C15 NbCr2 in #227 was studied in optB88-vdW, where its spin moment per Nb atom equals 0.00 Bohr magnetons and its spin moment per Cr atom equals 0.00 Bohr magnetons.
Within HSE06+D3, A15 triniobium aluminide in #223 is found to have a spin moment per Nb atom of 0.00 Bohr magnetons.